Simulation summary

Formula & Symmetry & System & Theory & Remark & Core-level S 2p binding-energy shift (relative to S on C's site at charge +2) [eV] \\
\hline
4H-silicon carbide & P63mc & S–Ti complex (S_C–Ti_Si), 4H polytype, charge +2, on the C site with 4 Si at 1.89 Å and the Si site with 4 C at 1.88 to 1.89 Å, atom: S with 3 Si at 2.19 Å and 1 Ti at 2.46 Å, part of the defect & HSE06 ΔSCF on r2SCAN geometries & such values missed their lab check, which had only other elements & -0.44 \\